We ran LAK ΔSCF on r²SCAN geometries on an O atom (of a hydroxyl; neighbours Zn at 1.97 Å (which has 4 O), In at 2.19 Å (5 O), In at 2.43 Å (4 O); H at 0.981 Å; 0.98 Å from the defect) at interstitial H (charge -1; as a hydroxyl; nearest metals Zn at 2.4 Å, In at 2.5 Å, In at 2.5 Å, In at 2.6 Å and Ga at 2.9 Å) in reduced-density amorphous InGaZnO4 (ρ = 5.53 g cm⁻³) (remark: a learned potential made the glass; it may ionize in a larger cell; metals trap two of the electrons, and in HSE06 such forms are almost never as stable as charge +1; without the cell's charged background, about 0.2 eV higher per unit of positive charge) and found that its core-electron binding energy shift ΔCEBE of O 1s from the O mean in the defect-free film is 1.50 eV. We ran r²SCAN+rVV10 on a free-standing (0001) film of 2 cation layers cut from wurtzite (P63mc) AlN (2×2 cell, with 3 × (F⁻ added on the positive face and H⁺ added on the negative face) per 33 Å² cell) (remark: not checked against measurements; sensitive to the arrangement of H) and found that its vacuum level difference between the polar faces (positive minus negative) is 4.41 eV. We ran r²SCAN+rVV10 on rescaled r²SCAN geometries on F trapped at a vacancy of Ti in TiSi2 (Fddd) (F next to 1 Si and 1 Ti) (remark: not checked against measurements) and found that its interstitial F–vacancy binding energy without zero-point correction (positive = attractive) is 1.83 eV and its vacancy trap binding energy for the fluorine interstitial (attraction positive, r2SCAN ZPVE included) is 1.83 eV. We ran ωB97M-V//ωB97X-D3(BJ) on gaseous Ru(allyl)I⁺ (cation of: (allyl)iodoruthenium) (remark: a ground state's spin is unsure) and found that its ground-state multiplicity is 2.